Simulation summary

HSE predicts that a regular Hf-O bond near the interface of orthorhombic HfO2(100) on amorphous SiO2 (0.6 Å into the orthorhombic HfO2 from interface 1, total charge 0, reaction: Hf-O + HF → Hf-F + H-O) (remark: one path at one site in one model; not checked against measurements) has an initial-state energy on the reaction path, measured from the bare neutral site and isolated HF of -0.25 eV, a ΔE_TS vs. neutral site + HF(g) of 0.13 eV and an energy of the final state with respect to the neutral site plus free HF of -0.41 eV.